Computed values

HSE06 run on Sr2UCu2S5 in C2/m, (010) surface, 3.9 Å film finished: electron affinity = 2.40 eV
r²SCAN run on As₂BGa in P3m1, (112̄0)-oriented surface, 14.6 Å thick film finished: electron affinity = 4.22 eV
HISS run on BaAu2SnS4 in I222, (010) surface, 11.5 Å film finished: electron affinity = 4.05 eV
r²SCAN+D3(BJ) run on Cd3Zn2S5 in Imm2, (100) surface, 4.0 Å film finished: electron affinity = 3.51 eV